* a-InGaZnO4 obtained at a quenching rate of 270 K ps⁻¹, O atom (bonded to 2 In and 1 Ga; to 3 In and 1 Ga without the defect; 3.46 Å from the defect) at interstitial H (charge +1; as a hydroxyl; nearest metals Zn at 2.6 Å, Zn at 2.6 Å, Zn at 2.7 Å, In at 2.9 Å and Ga at 3.1 Å): r²SCAN (remark: such values missed their lab check; a learned potential made the glass) C_Q(¹⁷O) 3.49 MHz, η_Q 0.56
* amorphous multicomponent oxide with In, Ga and Zn cations in a mole ratio of 3:1:2, O atom (bonded to 3 In and 1 Zn at 1.96 to 2.18 Å), defect-free, quenched sample 1: r2SCAN with semicore states (remark: such values missed their lab check; a learned potential made the glass) C_Q(¹⁷O) 3.25 MHz
* amorphous InZnO_x (In/Zn = 1/3), O atom (bonded to 1 In and 3 Zn; 3.88 Å from the defect) at interstitial H (charge -1; as a hydroxyl; nearest metals Zn at 2.2 Å, In at 2.4 Å, Zn at 2.5 Å, In at 2.6 Å and Zn at 2.6 Å): r²SCAN (remark: such values missed their lab check; a learned potential made the glass; it may ionize in a larger cell; metals trap two of the electrons, and in HSE06 such forms are almost never as stable as charge +1; includes a lasting rearrangement of the glass; the sign means little, as η is near 1) C_Q(¹⁷O) 2.61 MHz, η_Q 0.96